Ca₅Bi₆O₈Cl₁₂ (Immm)
functional: DFT (r2SCAN)
energy above hull: 0.0 meV/atom
cohesive energy: 4.09 eV/atom
density: 4.97 g/cm³
formation energy with spin-orbit coupling: -1.992 eV/atom

ZrTi₆Sn₆ (P6/mmm)
functional: DFT (r2SCAN)
formation energy: -0.43 eV/atom

Y₃Rh₂Ge₃ (Cmcm)
functional: DFT (r2SCAN)
mean Bader basin volume (Y): 15.7 Å³
mean Bader basin volume (Rh): 22.9 Å³
mean Bader basin volume (Ge): 22.5 Å³

In₃Ga₂Sn₄ (C2/c)
functional: DFT (r2SCAN)
formation energy: 0.10 eV/atom

TaNbCu₂Al₂ (Amm2)
functional: DFT (r2SCAN)
shear modulus: 107 GPa
Young's modulus: 267 GPa
Poisson ratio: 0.25
density: 8.72 g/cm³
hydrostatic bulk modulus: 177 GPa
universal anisotropy index: 0.01

ZrGaAl₂ (I4/mmm)
functional: DFT (r2SCAN)
formation energy: -0.52 eV/atom

ScNbGa (P4/nmm)
functional: DFT (r2SCAN)
mean Bader charge (Sc): 1.53 e
mean Bader charge (Nb): 0.15 e
mean Bader charge (Ga): -1.68 e

Ta3Au4 (I4/mmm)
functional: DFT (r2SCAN)
states at the Fermi level per eV per atom of its element (Ta 5d): 1.30
states at the Fermi level per eV per atom of its element (Au 5d): 0.14

Ca₂InGe (Amm2)
functional: DFT (r2SCAN)
interband ε2 (3 eV): 13
interband ε2 (5 eV): 5.6

Rb₄OIBr (Cmcm)
functional: r2SCAN+rVV10
electrons per atom (filled shells, Rb 4p): 6.0
band centre from the valence band top (filled shells, Rb 4p): -11.89 eV
electrons per atom (filled shells, O 2p): 5.4
band centre from the valence band top (filled shells, O 2p): -0.58 eV
electrons per atom (filled shells, I 5p): 5.7
band centre from the valence band top (filled shells, I 5p): -3.83 eV

C8H12ClN3O (P-1)
functional: r2SCAN+rVV10
elastic constant (C45): -0.6 GPa
elastic constant (C46): -1.1 GPa
elastic constant (C56): 4.3 GPa

Mg₄Au₅In (P4/mmm)
functional: DFT (r2SCAN)
interband ε2 (0.5 eV): 120
interband ε2 (0.75 eV): 53
interband ε2 (1 eV): 34
interband ε2 (1.25 eV): 35
interband ε2 (1.5 eV): 35
interband ε2 (2 eV): 13